Calculated properties

O at the coherent interface of Ir(111) with Ru(0001), most stable site, one solute atom per 0.77 nm², matched at 1:1 surface cells, rotated by 0°, Ru strained by 0.5% and 0.5% by r²SCAN (remark: an idealized interface, with no sites tried inside the Ru) => d_min(O-Ru) at the O solute 1.95 Å, Bader charge on the O solute atom -0.85 e, atomic volume of the O solute (Voronoi) 13.2 Å3
O solute at the (10-13)[1-210] symmetrical tilt grain boundary in hcp Ru, optimal segregation site, A = 0.67 nm² per solute atom by r²SCAN => d_min(O-Ru) at the O solute 1.95 Å, Bader charge on the O solute atom -1.01 e, atomic volume of the O solute (Voronoi) 9.3 Å3